DFT results

Crystal, Space group, Case, Functional, Remark, Result
Mg2HgZnTe4, P3m1, "(11-20) surface, 11.2 Å film", AM05, -, valence band maximum below the vacuum level 5.22 eV
monoclinic Na2LaYSe4, P2/m, -, r²SCAN, -, theoretical maximum gap around the Fermi energy 2.395 eV; theoretical energy gap between occupied and unoccupied states 2.395 eV
RbZnI3, C2/m, -, EV93, doubtful, orientationally averaged effective hole mass (harmonic average) 1.144 mₑ
trigonal thallium hexafluorogermanate (11-20) surface, P-3m1, 11.6 Å thick film, r²SCAN, -, theoretical minimum direct band gap 5.317 eV
tetragonal HfRhCoIn, I-4m2, "Ni-on-Co substitution, 1/8 substitution", r²SCAN, -, "lattice constant a 4.502 Å; c 6.360 Å; ⟨dNN⟩ (dopant site, 8-fold coordination) 2.762 Å; per-atom volume change ΔV/V0 0.071 %"
hexagonal Sc2NbB6, P6/mmm, "neutral Nb-on-Sc antisite defect, supercell size: 27 atoms", r²SCAN, -, average nearest-neighbor outward relaxation at the defect site -0.004 Å; largest displacement magnitude among host-lattice atoms 0.009 Å
La4Ag3Sn, I4/mmm, "Bi substituting for Sn, 1 in 4", r2SCAN+SOC, -, density of states N(E) averaged over approximately EF ± 0.4 eV 0.972 states/eV per atom
hexagonal Sc3ZnAl3Ge2, P-62m, -, MACE-MPA-0 (machine-learned potential), -, mean atomic volume 17.7 A^3/atom